First-principles data

compound, space group, case, functional, remark, energy of substitution [eV]
GeAs₂Te₄, R3̄m, "Re on the Te site (ReTe) (3-fold site), 1 in 16", rVV10, doubtful, 1.8
Tl₃SCl, C2/m, "In on the Tl site (InTl) (next to 3 S), 1 in 18", DFT-LDA, doubtful: it includes the strain energy of another functional's geometry, -0.1
HgO, P3221, "Co substituting for Hg, 1 in 12", MS-B86bl, doubtful: it includes the strain energy of another functional's geometry, -0.7
MoCs₃O₃F₃, R3, "Nb on the Mo site (NbMo), 1 in 4", r2SCAN meta-GGA, -, 0.1
Zr2TiGeO8, C222, "Hf substituting for Ti, 1 in 4", HSE06 hybrid DFT, doubtful: it includes the strain energy of another functional's geometry, -1.2
ZnCa₃N, Pm3̄m, "O on the N site (ON), 1 in 8", r2SCAN meta-GGA, doubtful, -3.8
delafossite CuYO₂, R3̄m, "Ag on the Cu site (AgCu), 1 in 7", r2SCAN+rVV10, -, 0.5
wurtzite cadmium monosulfide, -, "Lu on the Cd site (LuCd), 1 in 18", r2SCAN meta-GGA, doubtful, -1.7